Crystal, Space group, Case, Method, Remark, Result
ZnO (P63mc) with I on 1.39% of the O sites (5.9×10²⁰ cm⁻³), -, "periodic array of neutral dopants, at the undoped r2SCAN lattice, no spin-orbit coupling", TASK on r2SCAN geometries, the same calculation in HSE06 missed its lab check, "optical effective mass along the c axis (undoped host, rigid bands, same electron concentration) 0.386 mₑ; Drude effective mass transverse to the c axis of the dopant-free host with the same number of electrons in rigid bands 0.404 mₑ"
"layered hexagonal ZnO with Al donors on 12.5% of the cation sublattice and compensating metal-site vacancies on 6.25% of it, flat layers imposed", -, "cell and ions relaxed to zero stress, single Zn39Al6O48 SQS cell", HSE06 on r2SCAN+rVV10 geometries, not checked against measurements, "valence band top measured from that of the wurtzite phase, using anion alignment -0.28 eV; CBM offset from the wurtzite phase with alignment at the anions 0.05 eV"
a-InZnO (In:Zn = 2:1), -, "O atom (neighbours In at 2.05 Å (which has 5 O), In at 2.13 Å (4 O), In at 2.19 Å (5 O); 3.24 Å from the defect) at an O vacancy (charge 0; the missing O was bonded to 3 In and 1 Zn; nearest metals In at 2.0 Å, In at 2.1 Å, In at 2.5 Å, Zn at 2.8 Å and In at 3.0 Å)", LAK ΔSCF on r2SCAN geometries, not checked against measurements; a learned potential made the glass; it may ionize in a larger cell, O 1s binding energy relative to the average for oxygen in the defect-free film -0.49 eV
the reaction Rh(C2H4)2(acac)* → Rh(C2H4)2* + acac* on Rh(111) precovered with 10.2 Si per nm², -, "1.57 nm² cell, acac: acetylacetonate", harmonic transition-state theory on rev-vdW-DF2, "this method missed its lab check on clean surfaces' barriers; the saddle has no imaginary mode on a rigid slab; the surface itself rearranges; may be too fast, as any rise to the separated fragments isn't counted", log10 of the reaction probability per incident gas molecule at 300 °C 0.0
a-GaZnO (Ga:Zn = 1:1), -, "O atom (bonded to 1 Ga and 2 Zn; 3.00 Å from the defect) at an O vacancy holding one H (charge +1; as H on metal; the missing O was bonded to 2 Ga and 1 Zn; nearest metals Ga at 1.5 Å, Ga at 2.1 Å, Zn at 2.3 Å, Ga at 3.3 Å and Ga at 3.4 Å)", r²SCAN, "such values missed their lab check; a learned potential made the glass; the sign means little, as η is near 1", ¹⁷O C_Q 4.29 MHz; η_Q 0.93
the gas-phase ion-pair formation e⁻ + GeH3(NHtBu) → GeH2(NHtBu)⁺ + H⁻ + e⁻, -, -, CCSD(T)//ωB97X-D3(BJ), not checked against measurements, thermochemical threshold at 0 K 9.04 eV
W-O hydrolysis step in acidic wet etching of WO3 (modeled by the WO2(OH)-OWO2OH cluster) with aqueous H3O⁺, -, "reactants plus 3 explicit H2O, etchant conc. 1 M, hydrolysis route", ωB97M-V/SMD//B3LYP-D4, "this method missed its lab check; includes the metal's uptake of water; the metal may hold too few waters; forms with a further bridge, which can be much lower, were left out", Gibbs free energy of association of the separated reactants into the reactant complex at 25 °C -19.3 kJ mol⁻¹; free energy change from the separate reactants to the W-O bond-breaking transition state at 25 °C 23.9 kJ mol⁻¹; G(product complex) − G(separated reactants) at 25 °C 9.9 kJ mol⁻¹
diamond cubic Si, "Fd-3m, #227", "Sn–Pt defect pair (SnSi–PtSi), charge +1, spin 1/2, about Cs symmetry, nucleus: Sn with 3 Si at 2.55 to 2.56 Å and 1 Pt at 2.59 Å, part of the defect, 3.92 Å from the atom with the most spin", HSE, the isotropic part lacks core polarization, smallest-magnitude principal value of the ¹¹⁹Sn hyperfine tensor 93.5 MHz; intermediate-magnitude principal value of the ¹¹⁹Sn hyperfine tensor 108 MHz; largest-magnitude principal value of the ¹¹⁹Sn hyperfine tensor 114 MHz
the reaction SiH2I2* → SiHI2* + H* on Ru/Si-terminated CsCl-type RuSi(110) precovered with 3.1 PF3 per nm², -, 0.97 nm² cell, r2SCAN+rVV10//rev-vdW-DF2, the same calculation in rev-vdW-DF2 missed its lab check on clean surfaces' barriers; the clean surface's value is doubtful, "transition-state destabilization relative to the clean surface, both energies referenced to the gas (positive = less stable) 0.90 eV"
a-InGaZnO (In:Ga:Zn = 2:1:3), -, "O atom (bonded to 4 Zn; 3.12 Å from the defect) at an O vacancy (charge 0; the missing O was bonded to 1 In, 1 Ga and 2 Zn; nearest metals Zn at 1.6 Å, Zn at 1.6 Å, In at 2.0 Å, Ga at 2.3 Å and Zn at 3.3 Å)", r²SCAN, not checked against measurements; a learned potential made the glass; with the core hole its sign may differ, O 1s XPS binding energy shift (initial-state approximation) referenced to the mean of all O sites in the defect-free film -0.18 eV; initial-state ΔBE(O 1s) vs. the same atom without the defect 0.24 eV
rhombohedral Bi2Se3, "R-3m, #166", "Ba on the Bi site (BaBi), under the most favourable growth conditions for the dopant, Δμ_Ba = -5.07 eV and Δμ_Bi = -1.09 eV relative to the elemental phases", r2SCAN+rVV10 with HSE06 band edges, not checked against measurements, defect formation energy at the valence band maximum (q = +1) 1.42 eV; defect formation energy at the valence band maximum (q = -1) 1.35 eV; E_form (E_F at midgap) 0.94 eV
a 5-atom Pd cluster on bare ZrN(100), -, "lowest form found, unreacted with the surface", r2SCAN+rVV10, this method missed its lab check; the program warned about an electronic state; this method wrongly makes the bulk metal magnetic, ΔE per atom relative to bulk metal 0.45 eV
reaction Co(EtCp)2* → Co(cyclo[C(CHCH3)CHCHCHCH])(EtCp)* + H* on Si-terminated CoSi2(111) precovered with 4.7 I per nm², -, lateral cell area: 1.49 nm², optB88-vdW//rev-vdW-DF2, "the same calculation in rev-vdW-DF2 missed its lab check on clean surfaces' barriers; includes a transfer of charge that depends on the cell, and is probably overstated", reaction barrier measured from the adsorbed reactant 1.20 eV
zinc-blende GaP, -, "vacancy–N defect pair (VGa–NP), charge -2, spin 1/2, about C1 symmetry, nucleus: Ga with 4 P at 2.34 to 2.38 Å, 2.34 Å from the atom with the most spin", PBEsol on HSE06 geometries, the isotropic part lacks core polarization, "isotropic hf interaction constant a of ⁶⁹Ga -20.5 MHz; b(⁶⁹Ga) (axial hf term, A∥ = a + 2b) 1.49 MHz"
gaseous InFI, -, name: fluoroiodoindium, G0W0@ωB97X-D3(BJ)//ωB97X-D3(BJ), not checked against measurements, "binding energy of occupied level 7, counted from the highest, with levels of like energy grouped 15.0 eV; binding energy of occupied level 8, counted from the highest, with levels of like energy grouped 21.1 eV; binding energy of occupied level 9, counted from the highest, with levels of like energy grouped 25.7 eV; binding energy of occupied level 10, counted from the highest, with levels of like energy grouped 25.9 eV; binding energy of occupied level 11, counted from the highest, with levels of like energy grouped 34.3 eV"
zinc-blende AlP, "F-43m, #216", "I on the P site (IP), atoms exchanged with reservoirs of the pure elements", rev-vdW-DF2 with HSE06 band edges, not converged with the cell's size; not checked against measurements, E_form (E_F at midgap) 1.89 eV; ground-state defect charge for E_F − E_V = E_g/2 2 e